First-principles data

| Crystal | Symmetry | System | Theory | Remark | Result |
|---|---|---|---|---|---|
| the reaction CH3CHCH2* → CH2CHCH2* + H* on Al/Co-terminated CoAl(110) | - | - | RPBE//rev-vdW-DF2 | - | activation energy from the adsorbed reactant 0.62 eV; apparent activation barrier, referenced to the gas-phase reactant 0.18 eV |
| α-quartz SiO2(0001) with 9.7 geminal silanols per nm², after adsorbing 4.2 HF per nm² | - | removal of one surface atom as H2O(g), 1.44 nm² cell | rev-vdW-DF2//r²SCAN+rVV10 | not checked against measurements; a rebuilt layer, which a real surface needn't reach; an upper bound | E<sub>removal</sub> (easiest site found, any ligands from the surface) 0.57 eV |
| gas-phase reaction SiCl(CH3)3 + SiF(OH)(OSiH3)2 → Si(CH3)3(OSiF(OSiH3)2) + HCl | - | second reactant: a molecular model of a silanol beside a fluoride; surface modeled: silica | ωB97M-V//ωB97X-D3(BJ) | not checked against measurements | enthalpy change from reactants to products at 298 K -19.7 kJ/mol; Gibbs free energy change for the reaction at 100 °C and 1 bar -2.9 kJ/mol; Gibbs free energy change for the reaction at 200 °C and 1 bar 2.3 kJ/mol; Gibbs free energy change for the reaction at 300 °C and 1 bar 7.6 kJ/mol; Gibbs free energy change for the reaction at 400 °C and 1 bar 12.9 kJ/mol |
| reaction in water in which the HO<sub>2</sub>⁻ anion oxidizes the Ge–H bond of the Ge cluster model Ge(GeH<sub>3</sub>)F<sub>2</sub>-H | - | 1 M etchant, +3 explicit H2O, multi-step oxidation | LC-ωPBE-D3(BJ)/SMD//B3LYP-D4 | this method missed its lab check; ωB97M-V's barriers for Ge and SiGe are far above those from measured etch rates | Gibbs free energy barrier at 25 °C (largest rise from the reactants or any preceding minimum, including off-path minima) 147.1 kJ/mol; log10 of the per-bond transition state theory rate in s⁻¹ at 25 °C in 1 M etchant -13.0 |
| perovskite CaTiO<sub>3</sub> supercell of 8 formula units with 1 Ti replaced by Y and 1 H added interstitially | - | most favorable arrangement found, cell and ions relaxed, space group P1, referred to pseudo-cubic axes a ≤ b ≤ c | DFT (PBEsol) | not checked against measurements; the cell is polar, so this may be a frozen ferroelectric's response; includes local shifts around the defects | ionic contribution to the polarization based on formal charges 12.9 μC/cm² |
| aqueous-phase reaction between HF and SiF<sub>2</sub>(OH)(OSiF<sub>3</sub>) forming SiF<sub>4</sub> and SiF<sub>2</sub>(OH)<sub>2</sub> | - | 1 mol dm⁻³ in pure water, undissociated forms, no explicit solvent | ωB97M-V/C-PCM//B3LYP-D4 | checked against only a few measurements | Gibbs free energy of reaction at 25 °C -19.7 kJ/mol |
| gaseous CH3CF2CH3 | - | name: 2,2-difluoropropane | B2GP-PLYP-D3(BJ)//ωB97X-D3(BJ) | - | IE_v 12.10 eV; adiabatic IP 11.12 eV |
| clean Ru(0001) | - | N atom (in C2H5N; bonded to 2 C, and to 2 Ru of the surface) of the adsorbed product of the step NMe2* → MeN=CH2* + H* (earlier: NMe2 is adsorbed alone), surface coverage 0.99 nm⁻² | r²SCAN ΔSCF on r²SCAN+rVV10 geometries | not checked against measurements; the product may have lower forms | core-level N 1s binding-energy shift (relative to N bonded to H and 2 C in gaseous HNMe2, after adding the adsorbate-free surface's work function) -1.75 eV; initial-state part of the N 1s shift (relative to N bonded to H and 2 C in gaseous HNMe2, after adding the adsorbate-free surface's work function) 2.46 eV; final-state (screening) part of the N 1s shift (relative to N bonded to H and 2 C in gaseous HNMe2, after adding the adsorbate-free surface's work function) -4.21 eV |
| a single Cu adatom on two layers of pseudomorphic Ag on Mo(110) | - | - | transition-state theory on PBEsol with r²SCAN+rVV10's prefactor | not checked against measurements; probably depends on the cell's size; the added element's arrangement is assumed | site-to-site jump frequency per path along the easiest direction at 25 °C 7.6e+06 s⁻¹; site-to-site jump frequency per path along the easiest direction at 100 °C 1e+08 s⁻¹; site-to-site jump frequency per path along the easiest direction at 250 °C 2e+09 s⁻¹; site-to-site jump frequency per path along the easiest direction at 400 °C 1e+10 s⁻¹ |
| cation-terminated In<sub>0.5</sub>Ga<sub>0.5</sub>As(001)/Al<sub>2</sub>O<sub>3</sub> heterostructure | - | O atom (bonded to 1 Al at 1.77 Å and 1 Ga at 1.80 Å with an angle of 116°; 1.8 Å from the defect's centre; 0.1 Å into the amorphous Al2O3 from the interface) at a Ga dangling bond (backed by two As and one O) (charge +1; 0.9 Å into the In0.5Ga0.5As from the interface) in a stack | HSE06 hybrid DFT | one small model of the interface; the alloy is an ordered stand-in | oxygen partial atomic charge (IAO scheme, ground state) -0.84 e |
| hydroxylated rutile SnO2(110), with 4.7 terminal OH and 4.7 bridging OH per nm² | - | O atom (in ClMoO2; bonded to Mo; accepting an H bond from O; one of 2 alike) of the adsorbed product of the step O-H* + MoO2Cl2 → O-MoO2Cl* + HCl, surface coverage 0.78 nm⁻² | HSE06 ΔSCF on r²SCAN+rVV10 geometries | not checked against measurements; the product may have lower forms | O 1s binding energy shift relative to O bonded to Mo in gas-phase MoO<sub>2</sub>Cl<sub>2</sub> -2.42 eV |
| am-Al<sub>2</sub>O<sub>3</sub> with 7.2 F per nm² of surface | - | reaction Al* + F* + CH3OH(g) → Al(OCH3)* + HF(g) at a top Al atom (originally bonded to 2 O and 2 F), cell area 1.11 nm² | ωB97M-V//r²SCAN+rVV10 | not checked against measurements; one patch of a glass that a learned potential made; the surface is metastable, as it has a lower form | reaction energy of ligand uptake 0.05 eV |
| W (tungsten) | Im-3m | Ag diffusing by the vacancy mechanism, replacing tungsten, with a tungsten-site vacancy as its partner | r2SCAN meta-GGA | - | Bader charge of Ag in the lowest-energy configuration -0.48 e; magnetic moment of the silver atom in the minimum-energy configuration 0.0 Bohr magnetons; defect relaxation volume in the ground state -4.6 Å3; d<sub>min</sub>(Ag-W) in the lowest-energy configuration 2.72 Å |
| an isolated pair of neutral Sc and Br atoms | - | lowest electronic state found, head-on collision, by centre-of-mass energy | scalar-relativistic Hartree-Fock | not checked against measurements | classical turning point at 1000 eV 0.544 Å; classical turning point at 3000 eV 0.3771 Å |
| wurtzite aluminum nitride | - | V<sub>Al</sub>-H<sub>i</sub>, charge 0, spin 1, about Cs symmetry, nucleus: N with 3 Al at 1.83 to 1.84 Å, 3.35 Å from the atom with the most spin | HSE06 hybrid DFT | - | ¹⁴N A-tensor eigenvalue of smallest magnitude 4.06 MHz; intermediate-magnitude principal value of the ¹⁴N hyperfine tensor 4.57 MHz; ¹⁴N hyperfine A-tensor eigenvalue with the largest absolute value 20.8 MHz; core-polarization contribution to the ¹⁴N isotropic hyperfine coupling constant -5.64 MHz |
| CH<sub>3</sub>CH<sub>2</sub>CH<sub>2</sub>CH<sub>2</sub>* decomposition to CH<sub>3</sub>CH<sub>2</sub>CH<sub>2</sub>CH* + H* on the Si termination of C49-TiSi<sub>2</sub>(021) in the a < c < b cell setting | - | - | harmonic transition-state theory on optB88-vdW//rev-vdW-DF2 | the same calculation in rev-vdW-DF2 missed its lab check on barriers | log₁₀ of the forward rate constant k<sub>f</sub> (s⁻¹) at 200 °C 4.4; log₁₀ of the forward rate constant k<sub>f</sub> (s⁻¹) at 300 °C 6.0; log₁₀ of the forward rate constant k<sub>f</sub> (s⁻¹) at 400 °C 7.1; lg(k<sub>rev</sub>/s⁻¹) at 300 °C, site-normalised, unit coverages 8.8 |